DFT results

Q: What does rev-vdW-DF2 give for the band of the O-H stretch of weakly hydrogen-bonded OH bonded to Si (the lower in wavenumber of 2 such; one mode per cell) at the reacting site before the step O-H* + Hf(NEtMe)4 → O-Hf(NEtMe)3* + HNEtMe on low-cristobalite SiO2(101) (single-silanol coverage: 4.9 nm⁻²) (A_cell = 1.6 nm²) (remark: not checked against measurements)?
A: The IR intensity per cell with the field normal to the surface is 17 km/mol.

Task: estimate the rev-vdW-DF2 result for the band of the antisymmetric deformation of CH3 bonded to three Ru (the higher in wavenumber of 2 such; one mode per cell) at the reacting site before the step Me* + H* → CH4 (earlier: CH4 dissociates at a bond to H) on clean Ru(0001) (A_cell = 1.0 nm²) (remark: not checked against measurements).
Answer: IR intensity per cell with the field normal to the surface 0.0 km/mol